We ran PBEsol on HSE06 geometries on the F-Zr pair (FO–ZrLa) in hexagonal La2O3 (charge +1, spin 1/2, on the O site with 6 La at a mean 2.73 Å, about C1 symmetry, nucleus: La with 7 O at 2.34 to 2.78 Å, 6.39 Å from the atom with the most spin) (remark: hardly checked against measurements for such a metal; the isotropic part lacks core polarization) and found that its isotropic ¹³⁹La hyperfine coupling a is 14.2 MHz and its axial ¹³⁹La hyperfine coupling b (A∥ = a + 2b) is -0.29 MHz.